Simulation summary

- intermetallic TiCuGa$_2$ (space group #123): r2SCAN magnitude of the Cu quadrupole coupling constant 14.8 MHz, highest zero-field quadrupole resonance frequency of the Cu nuclei 7.38 MHz, main component V$_{zz}$ of the EFG tensor at Ga 7.69 ×10²¹ V/m², EFG asymmetry (Ga) 0.46, magnitude of the Ga quadrupole coupling constant 31.8 MHz, highest zero-field quadrupole resonance frequency of the Ga nuclei 16.4 MHz
- AuLaBaSe$_2$S (space group #63): r2SCAN+rVV10 magnitude of the La quadrupole coupling constant 17.1 MHz, highest zero-field quadrupole resonance frequency of the La nuclei 3.35 MHz, main component V$_{zz}$ of the EFG tensor at Se 20.4 ×10²¹ V/m², EFG asymmetry (Se) 0.05, main component V$_{zz}$ of the EFG tensor at S -7.74 ×10²¹ V/m², EFG asymmetry (S) 0.98